DFT results

PdAu2Sn intermetallic (P3m1), at 8 GPa by r2SCAN (remark: doubtful) -> mean Fermi velocity ⟨vF⟩ 7.588 10⁵ m/s
silica (SiO2) (P6_222), -1.2% (0001) biaxial strain by PBE -> εs 4.6 [experiment: unstrained SiO2 (phase not stated): static permittivity 3.9]
trechmannite (AgAsS2), +2% (0001) biaxial strain by PBEsol -> lattice constant a 14.02 angstrom, lattice parameter c 8.713 angstrom, density 4.978 g cm⁻³, average nearest-neighbour interatomic distance 2.340 angstrom, shortest Ag–neighbor distance in the first coordination shell 2.538 angstrom, d_max from Ag to its first coordination shell 2.740 angstrom [experiment: unstrained AgAsS2 (trechmannite, R-3): a = 13.98, c = 9.12 Å (single crystal), density 4.7 g/cm³]
ordered Si0.25Ge0.75C (P-43m), +2% strain along [001], no Poisson relaxation by PBE0@PBE -> theoretical electronic band gap 3.02 eV
Sc2MoN2O2 (P-6m2), on the lattice of Y2MoN2O2 by RPBE -> total magnetic moment per atom 0.12 Bohr magnetons per atom
LiLa3In4 intermetallic (I4mm) by SevenNet-0 (machine-learned potential) (remark: without LO-TO splitting) -> top zone-centre optical mode 183 cm^-1
LiNaTa2O6 (R3) by SevenNet-l3i5 (machine-learned potential) -> elastic stiffness c44 58.12 GPa, Hill-averaged Poisson ratio 0.241, polycrystalline longitudinal sound velocity 5.248 km s⁻¹, transverse sound velocity vt of the polycrystalline aggregate 3.066 km s⁻¹, Debye characteristic temperature from elastic data 445.9 K
cubic SrZrO3 (Pm-3m) by GW (G₀W₀@PBEsol) -> theoretical direct gap Eg,dir 5.332 eV
niobium titanium molybdenum sulfide NbTi2MoS8 (P-6m2) by r2SCAN -> density of states within about 0.4 eV of the Fermi energy 0.333 states/eV per atom
GaBN2 (P-62m), at 0.5 GPa by rev-vdW-DF2 -> volume per atom 11.4 Å³ per atom
GaAlAs2 (P3m1), -1.6% biaxial strain in the (0001) plane by PET-OMat-S (machine-learned potential) -> lowest zone-center optical phonon frequency (negative if imaginary) 61.33 cm^-1
IGZO (InGaZnO4) (R3m), (0001) in-plane biaxial strain of +1.6%, no out-of-plane cell relaxation by HSEsol -> theoretical electronic band gap 2.56 eV [experiment: unstrained InGaZnO4 (R-3m): band gap 3.5 eV (single crystal)]